DFT results

Crystal & Space group & Case & Method & Remark & Result \\
\hline
Ga$_{6}$AlN$_{7}$ & Cm, monoclinic & neutral Ga-site vacancy (site 1 of 6), relative to the pure elements, supercell of 28 atoms & PET-OMat-S (machine-learned potential) & - & E$_{f}$ 7.1 eV \\
SnGe7Se7Te & Pmm2 & neutral Ge vacancy (site 1 of 5), 32-atom cell, from the pure elements & HSE06 & doubtful: it includes the strain energy of another functional's geometry & E$_{f}$ 0.3 eV \\
La3ZnAlS7 & No. 173 & substitutional Lu on the La site, 1 out of 12 & r²SCAN & - & length of lattice vector a 10.20 Å; cell parameter along the c axis 6.166 Å; mean dopant–neighbour distance over the 10 closest atoms 3.063 Å; volumetric strain based on volume per atom -0.916 % \\
ScInO$_{3}$ & R3, rhombohedral & - & r²SCAN & - & calculated largest gap near E$_{F}$ 3.644 eV; calculated energy separation between the highest filled and lowest empty states 3.644 eV \\
Ca$_{2}$ScCu$_{9}$ & C2/m, monoclinic & (100) slab, film 4.1 angstroms in thickness & r²SCAN & - & electron work function 3.3 eV \\
Sc2S2BrI & - & sheet & PBEsol & doubtful & conduction band minimum below the vacuum level 4.4 eV \\
half-Heusler TiPtGe & F-43m & - & PBEsol & - & bulk elastic modulus 167 GPa \\
Y$_{5}$AsSb$_{4}$ & I4/mmm, tetragonal & - & SevenNet-0 (machine-learned potential) & - & G$_{VRH}$ 22.91 GPa; Young's modulus (Voigt–Reuss–Hill average) 61.20 GPa; c$_{11}$ 89.03 GPa; c$_{12}$ 64.23 GPa; c$_{13}$ 30.13 GPa; c$_{33}$ 132.5 GPa \\
HfMoSi & P-62m, hexagonal & (10-10) slab, film 12.1 angstroms in thickness & PBEsol & - & specific surface energy 2.6 J/m^2 \\
SnClBr & Pnma, orthorhombic & neutral H interstitial defect, relative to the pure elements, supercell of 24 atoms & r2SCAN+rVV10 & - & E$_{f}$ 2.5 eV \\
SnPS$_{3}$ & R-3, rhombohedral & free-standing 2D crystal, 2L & rev-vdW-DF2 & - & conduction band minimum below the vacuum level 4.3 eV \\
Cs$_{2}$TlMnCl$_{6}$ & Fm-3m, cubic & - & r²SCAN & - & lowest zone-center optical phonon frequency (negative if imaginary) 37.21 cm-1 \\
Ta$_{2}$Al$_{3}$ & - & (100)-oriented slab, t ≈ 9 Å, outermost Al atoms replaced with Ge & PBEsol & - & electronic density of states near the Fermi level (within about 0.2 eV) 0.471 states/eV per atom \\
B33 HfPt & Cmcm & neutral Pt vacancy, 24-atom cell & r2SCAN+SOC & - & electronic density of states near the Fermi level (within about 0.4 eV) 0.530 states/eV per atom \\
V4GeSiN2 & P-6m2 & (11-20) surface, 7.3 Å film & HSE12s & - & electron work function 4.1 eV \\
BaRhCu2 & R3m & neutral Rh vacancy, 32-atom cell & HSE12 & doubtful: the average over energy may be far from the value at the Fermi level itself, and can even change the other way & electronic density of states near the Fermi level (within about 0.4 eV) 0.350 states/eV per atom \\
BaRh$_{2}$Zn$_{2}$ & I4/mmm, tetragonal & (100) slab, film 11.2 angstroms in thickness & LDA & - & electron work function 3.9 eV \\
BiRu$_{2}$AlO$_{6}$ & R3, rhombohedral & - & AM05 & - & electronic density of states near the Fermi level (within about 0.4 eV) 0.573 states/eV per atom; spin polarization P close to the Fermi level -39.59 %; largest atomic spin magnetic moment 0.825 μB \\
Ta7Ir6 & R-3m & (10-11) surface, 13.4 Å film & HSE06 & doubtful: it includes the strain energy of another functional's geometry & specific surface energy 3.0 J/m^2 \\
Al3GaInSb5(11-20) & R3m, rhombohedral & 8.8 Å thick film & HSE06 & - & VBM depth below vacuum 5.1 eV \\
HfSn$_{4}$S$_{3}$Se$_{7}$ & P3m1, trigonal & neutral Se-site vacancy (site 7 of 7), relative to the pure elements, supercell of 45 atoms & rVV10 & - & E$_{f}$ 0.9 eV \\
CsRbCd$_{2}$Sb$_{2}$ & P4mm, tetragonal & substitutional Si impurity at the Sb site (site 1 of 2), on 1 of 8 sublattice sites & PBEsol & - & electronic density of states near the Fermi level (within about 0.4 eV) 0.253 states/eV per atom \\
RuNiCu$_{8}$Al$_{2}$ & P3m1, trigonal & neutral Al-site vacancy (next to 8 Cu), relative to the pure elements, supercell of 36 atoms & PET-OMat-S (machine-learned potential) & - & E$_{f}$ 1.5 eV \\
purple plague (AuAl2) & Fm-3m & Ir substituting for Al, 1 in 16 & LDA & - & electronic density of states near the Fermi level (within about 0.4 eV) 0.350 states/eV per atom \\